{"formula": "MgCdS2", "case": "(11-20) film, about 8 Å thick ({110} on the underlying cubic axes), with Se for the outermost S", "xc": "HSE06@PBE", "calculated minimum direct band gap [eV]": 2.962}
{"formula": "ordered Si₁.₅Ge₁.₅N₄", "sg": "Pm", "xc": "PET-OMat-S (machine-learned potential)", "formation energy referenced to the P63/m phases of Si₃N₄ and Ge₃N₄ [meV/atom]": 14.31}
{"formula": "Ge3Sn3N8", "sg": "R-3m", "xc": "PET-OMAD-S (machine-learned potential)", "single-crystal elastic constant C44 [GPa]": 112.6, "frequency of the highest optical mode at Γ in the computed cell [1/cm]": 787.1, "polycrystalline Poisson's ratio ν (Hill average)": 0.249, "estimated Vickers hardness (empirical correlation) [GPa]": 18.25, "longitudinal wave speed c_L in a polycrystal [km/s]": 7.176, "aggregate shear-wave velocity V_S [km/s]": 4.146}
{"formula": "BTaO4", "sg": "I41/amd", "case": "(100) surface, 9.3 Å film", "xc": "HSE06@PBE", "VBM depth below vacuum [eV]": 8.49}
{"formula": "ordered Hf₀.₅Ti₀.₅Si₂(110) surface", "sg": "F222", "case": "4.3 Å thick", "xc": "PBEsol", "remark": "doubtful: it includes the strain energy of another functional's geometry", "surface energy [J m-2]": 2.14}
{"formula": "TiNbO₄(100) surface", "sg": "I4̄m2", "case": "5.9 Å thick", "xc": "PBE", "surface energy [J m-2]": 0.64}
{"formula": "Ru8Ge2BP", "sg": "I4mm", "xc": "PET-OMat-S (machine-learned potential)", "frequency of the highest optical mode at Γ in the computed cell [1/cm]": 450.4}
{"formula": "Ga₃AsSb₂", "sg": "I4̄m2", "case": "neutral vacant As site, calculated in a cell of 30 atoms", "xc": "r2SCAN", "average displacement of first-nearest-neighbor atoms away from the defect site [Å]": -0.315, "maximum displacement of a host atom from its unrelaxed position [Å]": 0.471}
{"formula": "Cu₂InAlO₄", "sg": "P6̄m2", "xc": "PBEsol", "ΔH_f [eV/atom]": -1.57}
{"formula": "ordered Hf₀.₅Zr₀.₅S₂(100) surface", "sg": "I4̄m2", "case": "10.1 Å thick", "xc": "HSE06@PBE", "calculated band gap E_g [eV]": 2.00}
{"formula": "MoSeTe", "sg": "P6₃mc", "case": "neutral vacant Se site, calculated in a cell of 24 atoms", "xc": "rev-vdW-DF2", "average displacement of first-nearest-neighbor atoms away from the defect site [Å]": -0.046, "maximum displacement of a host atom from its unrelaxed position [Å]": 0.057}
{"formula": "TiO₂", "case": "(110) film, ~10 Å thick, outermost O replaced by S", "xc": "LDA", "remark": "doubtful", "D(E) averaged from about 0.2 eV below to about 0.2 eV above E_F [states/eV per atom]": 0.195, "spin polarisation near the Fermi level [%]": 20.69}
{"formula": "InGa₃Te₂Se₂", "sg": "P3m1", "case": "neutral antisite Ga on the Te sublattice (next to 3 Ga), calculated in a cell of 32 atoms", "xc": "LDA", "remark": "doubtful: the moment doesn't fit the electron count, so bands are partly filled on this k-mesh", "calculated energy gap between occupied and unoccupied states [eV]": 0.000}
{"formula": "Au", "case": "(311) film, approximately 9 Å thick", "xc": "LDA", "calculated band gap E_g [eV]": 0.00}
{"formula": "ordered In₀.₂Ga₀.₈Sb", "sg": "R3m", "xc": "PET-OMat-S (machine-learned potential)", "atomic volume [Å3/atom]": 31.3}
{"formula": "ZrSiC₂", "sg": "R3m", "case": "neutral antisite C on the Zr sublattice, (0001) biaxial strain ε = +3.6% (indexed on the ordered crystal's axes), 28 atoms per cell", "xc": "r2SCAN", "calculated energy gap between occupied and unoccupied states [eV]": 0.373}
{"formula": "In2AlN3", "sg": "Cmc21", "case": "(100) surface, 10.2 Å film", "xc": "HSE06@PBE", "VBM depth below vacuum [eV]": 6.04}
{"formula": "LaCuOS", "sg": "P4/nmm", "case": "neutral H interstitial, 32-atom cell, from the pure elements", "xc": "PET-OMat-S (machine-learned potential)", "energy of formation [eV]": 1.43}
{"formula": "Mg₂Pb₃SnS₆", "sg": "P3m1", "case": "neutral vacant Mg site (site 1 of 2), calculated in a cell of 36 atoms", "xc": "HSE06", "calculated largest gap near E_F [eV]": 0.951, "calculated energy gap between occupied and unoccupied states [eV]": 0.951}
{"formula": "YAlO₃(112̄0) surface", "sg": "R3̄c", "case": "5.3 Å thick", "xc": "PBEsol", "VBM depth below vacuum [eV]": 6.39}
{"formula": "L10 NiFe(110) surface", "sg": "P4/mmm", "case": "7.0 Å thick", "xc": "PBEsol", "net magnetic moment μ [μB per atom]": 1.72}
{"formula": "ScIn₃O₆", "sg": "R3", "case": "neutral antisite Sc on the In sublattice (site 2 of 3), calculated in a cell of 30 atoms", "xc": "RPBE", "calculated largest gap near E_F [eV]": 2.361, "calculated energy gap between occupied and unoccupied states [eV]": 2.361}
{"formula": "WAsBr", "sg": "P63mc", "case": "sheet, 1 layer", "xc": "rev-vdW-DF2", "ΔH_f [eV/atom]": 0.01}
{"formula": "PdSeO4", "sg": "C2/c", "case": "Ag substituting for Pd, 25% Ag", "xc": "HSE06@PBE", "calculated largest gap near E_F [eV]": 1.719, "calculated energy gap between occupied and unoccupied states [eV]": 1.334, "net spin magnetic moment per cell [μB]": 1, "largest local spin magnetic moment μ_spin [μB]": 0.395}